First-principles data

An interstitial gold atom in cubic yttrium oxide (space group Ia-3, cubic) (optimal growth conditions for doping, Au at 0 eV on a chemical-potential scale where the pure element is 0) was studied in r²SCAN with HSE06 band edges (remark: a lower state may be missing; not checked against measurements), where its formation energy in the +2 charge state with the Fermi level at the valence band maximum equals 0.46 eV, its formation energy in the +1 charge state with the Fermi level at the valence band maximum equals 1.62 eV, its formation energy in the 0 charge state with the Fermi level at the valence band maximum equals 5.64 eV and its ΔH_f (E_F = E_VBM + E_g/2) equals 4.45 eV.
Within r²SCAN with HSE06 band edges, Ce on In's site in bixbyite In2O3 (space group Ia-3) (on the 24d site with 6 O neighbours at a mean 2.19 Å, in the growth that favours it most, with chemical potentials relative to the elements of -5.03 eV for Ce and -0.02 eV for In) (remark: not checked against measurements) is found to have a formation energy in the +1 charge state with the Fermi level at the valence band maximum of -1.96 eV and a ΔH_f (E_F = E_VBM + E_g/2) of -0.66 eV.
Within r²SCAN with HSE06 band edges, Al on Ca's site in CaF2 (space group Fm-3m) (in the growth that favours it most, with chemical potentials relative to the elements of 0 eV for Al and -2.39 eV for Ca) (remark: not checked against measurements) is found to have a formation energy in the +1 charge state with the Fermi level at the valence band maximum of -4.90 eV, a formation energy in the 0 charge state with the Fermi level at the valence band maximum of 3.20 eV, a formation energy in the -1 charge state with the Fermi level at the valence band maximum of 11.02 eV and a ΔH_f (E_F = E_VBM + E_g/2) of -0.18 eV.
Within r²SCAN with HSE06 band edges, germanium-site ruthenium in GeSi3 (space group P-4m2, tetragonal) (ordered alloy, at the chemical-potential limit that minimizes the defect formation energy, μ_Ru = -1.7 eV and μ_Ge = 0 eV referenced to the elements) (remark: not checked against measurements) is found to have a formation energy in the 0 charge state with the Fermi level at the valence band maximum of 2.53 eV, a formation energy in the -1 charge state with the Fermi level at the valence band maximum of 3.61 eV, a formation energy in the -2 charge state with the Fermi level at the valence band maximum of 5.00 eV and a ΔH_f (E_F = E_VBM + E_g/2) of 2.53 eV.
Within r²SCAN with HSE06 band edges, zirconium-site iridium in polar orthorhombic zirconia (under the most favourable growth conditions for the dopant, Δμ_Ir = -0.66 eV and Δμ_Zr = -8.99 eV relative to the elemental phases) (remark: not checked against measurements) is found to have a formation energy in the -3 charge state with the Fermi level at the valence band maximum of 12.22 eV and a ΔH_f (E_F = E_VBM + E_g/2) of 1.77 eV.
Within r²SCAN with HSE06 band edges, interstitial Zn in rutile MgF2 (space group P42/mnm) (in the growth that favours it most, with chemical potentials relative to the elements of 0 eV for Zn) (remark: a lower state may be missing; the guest may have taken a host atom's site; an unsure finite-size correction; not checked against measurements) is found to have a formation energy in the +2 charge state with the Fermi level at the valence band maximum of -7.34 eV and a ΔH_f (E_F = E_VBM + E_g/2) of 2.13 eV.
Molybdenum-site arsenic in 3R-molybdenum disulfide (space group R3m, rhombohedral) (under the most favourable growth conditions for the dopant, Δμ_As = -0.43 eV and Δμ_Mo = -2.97 eV relative to the elemental phases) was studied in r²SCAN+rVV10 with HSE06 band edges (remark: the defect may not keep this charge in a larger cell; an unsure finite-size correction; not checked against measurements), where its formation energy in the -3 charge state with the Fermi level at the valence band maximum equals 6.74 eV.
Zinc-site tungsten in ZnSe (zinc selenide) (under the most favourable growth conditions for the dopant, Δμ_W = 0 eV and Δμ_Zn = -0.79 eV relative to the elemental phases) was studied in r²SCAN with HSE06 band edges (remark: not checked against measurements), where its formation energy in the +2 charge state with the Fermi level at the valence band maximum equals 0.93 eV, its formation energy in the +1 charge state with the Fermi level at the valence band maximum equals 2.19 eV, its formation energy in the 0 charge state with the Fermi level at the valence band maximum equals 4.17 eV, its formation energy in the -1 charge state with the Fermi level at the valence band maximum equals 7.14 eV and its ΔH_f (E_F = E_VBM + E_g/2) equals 3.35 eV.
Tin-site hafnium in tetragonal rutile tin dioxide (under the most favourable growth conditions for the dopant, Δμ_Hf = -5.8 eV and Δμ_Sn = 0 eV relative to the elemental phases) was studied in r²SCAN with HSE06 band edges (remark: not checked against measurements), where its formation energy in the 0 charge state with the Fermi level at the valence band maximum equals 0.33 eV and its ΔH_f (E_F = E_VBM + E_g/2) equals 0.33 eV.
Boron-site arsenic in c-boron phosphide (under the most favourable growth conditions for the dopant, Δμ_As = 0 eV and Δμ_B = -0.96 eV relative to the elemental phases) was studied in r²SCAN with HSE06 band edges (remark: not converged with the cell's size; not checked against measurements), where its formation energy in the +2 charge state with the Fermi level at the valence band maximum equals 1.48 eV, its formation energy in the +1 charge state with the Fermi level at the valence band maximum equals 2.45 eV, its formation energy in the 0 charge state with the Fermi level at the valence band maximum equals 3.93 eV and its ΔH_f (E_F = E_VBM + E_g/2) equals 3.43 eV.
Within r²SCAN with HSE06 band edges, carbon-site yttrium in 3C-silicon carbide (under the most favourable growth conditions for the dopant, Δμ_Y = -1.62 eV and Δμ_C = -0.4 eV relative to the elemental phases) (remark: not converged with the cell's size; the defect may not keep this charge in a larger cell; an unsure finite-size correction; not checked against measurements) is found to have a formation energy in the +5 charge state with the Fermi level at the valence band maximum of 7.35 eV.
Within r²SCAN with HSE06 band edges, Ge on C's site in B4C (space group Cm) (on the 2a site with 6 B neighbours at a mean 1.74 Å, in the growth that favours it most, with chemical potentials relative to the elements of 0 eV for Ge and -0.55 eV for C) (remark: the defect may not keep this charge in a larger cell; not checked against measurements) is found to have a formation energy in the +1 charge state with the Fermi level at the valence band maximum of 2.35 eV and a formation energy in the -1 charge state with the Fermi level at the valence band maximum of 6.21 eV.
Within r²SCAN with HSE06 band edges, germanium-site ruthenium in alpha-quartz germanium dioxide (under the most favourable growth conditions for the dopant, Δμ_Ru = 0 eV and Δμ_Ge = -1.69 eV relative to the elemental phases) (remark: not converged with the cell's size; an unsure finite-size correction; not checked against measurements) is found to have a formation energy in the +4 charge state with the Fermi level at the valence band maximum of -2.17 eV and a formation energy in the +3 charge state with the Fermi level at the valence band maximum of -2.25 eV.
Within r²SCAN with HSE06 band edges, Co on Al's site in YAl3N4 (space group Cm) (an ordered alloy, on the 2a site with 4 N neighbours at a mean 1.96 Å, in the growth that favours it most, with chemical potentials relative to the elements of 0 eV for Co and -2.23 eV for Al) (remark: the host itself is unstable; the chemical potentials are unsure; an unsure finite-size correction; not checked against measurements) is found to have a formation energy in the -3 charge state with the Fermi level at the valence band maximum of 11.55 eV.
An interstitial carbon atom in B3 aluminum phosphide (optimal growth conditions for doping, C at 0 eV on a chemical-potential scale where the pure element is 0) was studied in r²SCAN with HSE06 band edges (remark: a lower state may be missing; not checked against measurements), where its formation energy in the +2 charge state with the Fermi level at the valence band maximum equals 3.19 eV, its formation energy in the +1 charge state with the Fermi level at the valence band maximum equals 3.42 eV, its formation energy in the 0 charge state with the Fermi level at the valence band maximum equals 4.32 eV, its formation energy in the -1 charge state with the Fermi level at the valence band maximum equals 6.25 eV, its formation energy in the -2 charge state with the Fermi level at the valence band maximum equals 8.49 eV and its ΔH_f (E_F = E_VBM + E_g/2) equals 4.32 eV.
Within r²SCAN with HSE06 band edges, titanium-site sodium in cubic strontium titanate (space group Pm-3m, cubic) (under the most favourable growth conditions for the dopant, Δμ_Na = -1.91 eV and Δμ_Ti = -8.87 eV relative to the elemental phases) (remark: not checked against measurements) is found to have a formation energy in the -1 charge state with the Fermi level at the valence band maximum of 5.41 eV, a formation energy in the -3 charge state with the Fermi level at the valence band maximum of 6.24 eV and a ΔH_f (E_F = E_VBM + E_g/2) of 1.25 eV.
Within r²SCAN with HSE06 band edges + a polaron self-interaction correction, zirconium-site germanium in HfZrO4 (HZO) (space group P-1, triclinic) (ordered alloy, at the chemical-potential limit that minimizes the defect formation energy, μ_Ge = -3.38 eV and μ_Zr = -9.04 eV referenced to the elements) (remark: not checked against measurements) is found to have a formation energy in the +1 charge state with the Fermi level at the valence band maximum of 0.65 eV.
Within r²SCAN with HSE06 band edges, Si on N's site in GaAl7N8 (space group Cm) (an ordered alloy, on the 2a site with 3 Al + 1 Ga neighbours at a mean 1.91 Å, in the growth that favours it most, with chemical potentials relative to the elements of -1.24 eV for Si and -1.3 eV for N) (remark: not checked against measurements) is found to have a formation energy in the +2 charge state with the Fermi level at the valence band maximum of 5.15 eV, a formation energy in the +1 charge state with the Fermi level at the valence band maximum of 6.63 eV and a formation energy in the -1 charge state with the Fermi level at the valence band maximum of 11.65 eV.
Cadmium-site silicon in hexagonal cadmium sulfide (under the most favourable growth conditions for the dopant, Δμ_Si = 0 eV and Δμ_Cd = -0.29 eV relative to the elemental phases) was studied in r²SCAN+rVV10 with HSE06 band edges (remark: not checked against measurements), where its formation energy in the +2 charge state with the Fermi level at the valence band maximum equals -2.00 eV and its ΔH_f (E_F = E_VBM + E_g/2) equals 0.23 eV.
Lanthanum-site rhenium in hexagonal lanthanum oxide (space group P-3m1, trigonal) (under the most favourable growth conditions for the dopant, Δμ_Re = 0 eV and Δμ_La = -4.58 eV relative to the elemental phases) was studied in r²SCAN with HSE06 band edges (remark: not checked against measurements), where its formation energy in the +4 charge state with the Fermi level at the valence band maximum equals -7.19 eV, its formation energy in the +3 charge state with the Fermi level at the valence band maximum equals -5.42 eV, its formation energy in the +2 charge state with the Fermi level at the valence band maximum equals -3.03 eV, its formation energy in the +1 charge state with the Fermi level at the valence band maximum equals 0.37 eV, its formation energy in the 0 charge state with the Fermi level at the valence band maximum equals 3.23 eV and its formation energy in the -1 charge state with the Fermi level at the valence band maximum equals 6.56 eV.
Within r²SCAN with HSE06 band edges, silicon-site phosphorus in beta-molybdenum disilicide (space group P6222, hexagonal) (under the most favourable growth conditions for the dopant, Δμ_P = -0.27 eV and Δμ_Si = -0.09 eV relative to the elemental phases) (remark: an unsure finite-size correction; not checked against measurements) is found to have a formation energy in the +1 charge state with the Fermi level at the valence band maximum of 0.85 eV and a ΔH_f (E_F = E_VBM + E_g/2) of 1.12 eV.
Within r²SCAN with HSE06 band edges, magnesium-site titanium in MgO (magnesium oxide) (under the most favourable growth conditions for the dopant, Δμ_Ti = -0.35 eV and Δμ_Mg = -0.67 eV relative to the elemental phases) (remark: not checked against measurements) is found to have a formation energy in the +2 charge state with the Fermi level at the valence band maximum of -6.94 eV, a formation energy in the +1 charge state with the Fermi level at the valence band maximum of -3.54 eV, a formation energy in the 0 charge state with the Fermi level at the valence band maximum of 1.46 eV, a formation energy in the -1 charge state with the Fermi level at the valence band maximum of 8.25 eV and a ΔH_f (E_F = E_VBM + E_g/2) of -0.40 eV.
Within r²SCAN with HSE06 band edges, arsenic-site chlorine in c-boron arsenide (under the most favourable growth conditions for the dopant, Δμ_Cl = -1.41 eV and Δμ_As = 0 eV relative to the elemental phases) (remark: the defect may not keep this charge in a larger cell; not checked against measurements) is found to have a formation energy in the -2 charge state with the Fermi level at the valence band maximum of 10.03 eV.
Within r²SCAN with HSE06 band edges, substitutional chlorine in Ge (germanium) (under the most favourable growth conditions for the dopant, Δμ_Cl = -1.37 eV and Δμ_Ge = 0 eV relative to the elemental phases) (remark: an unsure finite-size correction; not converged with the cell's size; not checked against measurements) is found to have a formation energy in the -1 charge state with the Fermi level at the valence band maximum of 4.01 eV.